{"compound": "Pd2AuCu2", "space_group": "C2/m", "system": "(001) surface, 8.6 Å film", "method": "r2SCAN+SOC", "average DOS within approximately ±0.2 eV of the Fermi level [states/eV per atom]": 0.402}